## Ti₃TaGa₂C₂ (P3m1)
r2SCAN results
DOS at E_F: 0.37 per eV per atom

## ZrCuIn2 (P4/mmm)
r2SCAN results
DOS at E_F: 0.34 per eV per atom

## SrNiPdSi2 (I-4m2)
r2SCAN results
DOS at E_F: 0.57 per eV per atom

## CaRhP2O7 (Imma)
r2SCAN results
DOS at E_F: 0.14 per eV per atom

## Zn₈GaAl₆ (P3̄)
r2SCAN results
DOS at E_F: 0.33 per eV per atom

## Ba₂AuZn₃In₄ (P4̄m2)
r2SCAN results
DOS at E_F: 0.46 per eV per atom

## La₂Rh₆Sb (C2/m)
r2SCAN results
DOS at E_F: 0.91 per eV per atom

## K₃Fe₂Br₈ (P1̄)
r²SCAN+U+rVV10 results
DOS at E_F: 0.65 per eV per atom

## Ni₂TeSe (Amm2)
r2SCAN results
DOS at E_F: 0.52 per eV per atom

## Fe₂Ga₂S₅ (P6₃/mmc)
r²SCAN+rVV10 results
DOS at E_F: 0.56 per eV per atom

## NaAgRhCl₆ (P3̄1c)
r2SCAN results
DOS at E_F: 0.51 per eV per atom

## BaPt2Zn3 (Cmcm)
r2SCAN results
DOS at E_F: 0.42 per eV per atom

## La₃CoTe (P6₃/m)
r²SCAN+rVV10 results
DOS at E_F: 0.63 per eV per atom

## TbPtAl (Pnma)
r2SCAN results
DOS at E_F: 0.47 per eV per atom

## antiperovskite Ni₃PdN
r2SCAN results
DOS at E_F: 1.20 per eV per atom

## ZrPdAs (P6̄2m)
r2SCAN results
DOS at E_F: 0.67 per eV per atom

## Ti₂CuSi₄ (Cmcm)
r2SCAN results
DOS at E_F: 0.31 per eV per atom

## Y₄Pd₂Cu (R3̄m)
r2SCAN results
DOS at E_F: 0.60 per eV per atom

## TiCr₂Mn₃ (P4/mmm)
r2SCAN results
DOS at E_F: 0.65 per eV per atom

## La₆Bi₂TeSe₃ (C2/m)
r²SCAN+rVV10 results
DOS at E_F: 0.44 per eV per atom

## V₅GeB₂ (I4/mcm)
r2SCAN results
DOS at E_F: 0.44 per eV per atom

## Sc₂Hf₄In₃N₃ (C2/c)
r2SCAN results
DOS at E_F: 0.26 per eV per atom

## RuIr₃ (Pm3̄m)
r2SCAN results
DOS at E_F: 0.83 per eV per atom

## Ti5Bi4 (I4/m)
r2SCAN results
DOS at E_F: 0.54 per eV per atom

## La₂Pd₂SbP (P6̄m2)
r2SCAN results
DOS at E_F: 0.28 per eV per atom

## Ga₄Al₅ (Cmmm)
r2SCAN results
DOS at E_F: 0.37 per eV per atom

## Ba₂Au₇Bi (P4̄m2)
r2SCAN results
DOS at E_F: 0.29 per eV per atom

## Na₂Ti₂Bi₂O (I4/mmm)
r2SCAN results
DOS at E_F: 0.25 per eV per atom

## YbAlB₄ (Cmmm)
r2SCAN results
DOS at E_F: 0.31 per eV per atom

## NbPt6Cu (P4/mmm)
r2SCAN results
DOS at E_F: 0.81 per eV per atom

## Ta₃S₄ (C2/m)
r2SCAN results
DOS at E_F: 0.41 per eV per atom

## TiW₃N₄ (Pm3̄m)
r2SCAN results
DOS at E_F: 0.58 per eV per atom